DFT results

Compound, Case, Method, Remark, Result
a-SiO2 with 4.1 OH/nm², "reaction O-H* + SiMe3(OEt) → O-SiMe3* + EtOH (first ligand exchange), 1.45 nm² cell", HSE06-D3(BJ)//r²SCAN+rVV10, r2SCAN+rVV10 missed its lab check on barriers; one patch of a glass that a learned potential made, "energy barrier measured from the adsorbed state 1.36 eV; ΔE‡ measured from the infinitely separated reactants 0.27 eV; E_a,rev (from adsorbed products) 1.51 eV"
otherwise H-terminated Si(001)-(2×1) with rebonded SB steps, "reaction SiHCl(g) → SiHCl* (addition to dangling bonds; the Si atom bridges the two sites) at two neighbouring rebonded atoms at a step's foot (bare Si and bare Si), 4.73 nm² cell", r²SCAN+rVV10, this method missed its lab check on barriers; a spin crossing wasn't calculated; no saddle was found; the barrier from the intact adsorbed state is unknown, barrier height with respect to the start of the path 0.00 eV